DFT results

Calculations on monoclinic RuLuO4 (P21/c, No. 14) with DFT-r2SCAN yield a conduction-band effective mass of 1.10 m₀.
Calculations on TbIr4B4 (P42/n) with DFT-r2SCAN yield a real part of the dielectric constant at a wavelength of 633 nm of 12 and an ε_2 at 633 nm of 18.
With DFT-r2SCAN, we obtain for tetragonal Pd4CaGe2 (P42/mnm, No. 136) a plasma frequency of 4.41 eV, a v_F,rms of 4.86 ×10⁵ m/s, a λ × ρ_0 of 13.5 ×10⁻¹⁶ Ω m², a smallest intraband plasma frequency of 4.03 eV, a maximum plasma energy ħω_p of 5.07 eV and a best-axis ρλ of 12.4 ×10⁻¹⁶ Ω m².
Calculations on monoclinic HfLaF7 (P21, No. 4) with DFT-HSE06 yield a calculated minimum direct band gap of 9.29 eV, a calculated energy gap including spin-orbit interaction of 9.24 eV and a calculated lowest direct energy gap with spin–orbit effects of 9.26 eV.
Calculations on tetragonal FePaAsN (P4/nmm, No. 129) with DFT-r2SCAN yield a calculated bandgap of 0.00 eV.
Calculations on tetragonal AuPt2Ti3 (P4/mmm, No. 123) with DFT-r2SCAN yield an enthalpy of formation of -0.80 eV per atom.
Calculations on triclinic Fe4Mn5O12 (P-1, No. 2) with r2SCAN+U yield an average Bader volume per Mn atom of 10.2 Å^3, an average Bader volume per Fe atom of 7.7 Å^3 and an average Bader volume per O atom of 12.7 Å^3.
With r2SCAN+U+rVV10, we obtain for monoclinic TiRbCs2Cl6 (C2/m, No. 12) a conduction-band density-of-states effective mass of 3.0 m₀, an effective conduction band density of states (300 K) of 1.3e+20 cm^-3, a CB1–CB2 separation within the CBM spin channel of 0.02 eV, an exchange splitting between the conduction band minima of the two spin channels of 0.63 eV, a hole effective mass of 15 m₀ and a m*_DOS,h of 5.8 m₀.